DFT results

[hybrid DFT (HSE06)] CsCuC₂ (No. 131), uniaxial [110] strain of +1.5%, laterally clamped: calculated Eg = 2.92 eV